[DFT-r2SCAN] Rh5Ni4 [I4/mmm, No. 139], (101) surface plane, 6.6 Å film: work function φ = 4.80 eV
[DFT (LDA)] ZrMoS2Te2 [Cm], sheet, 1 layer (remark: doubtful): work function φ = 5.92 eV
[DFT-PBEsol] SrZnSn2 [P21/m, No. 11], (010) surface plane, 11.3 Å film: work function φ = 3.91 eV
[DFT-HSE06] WNiSi, (001) film, about 10 Å thick (on the ordered crystal's own axes), with Mo for the outermost W: work function φ = 4.43 eV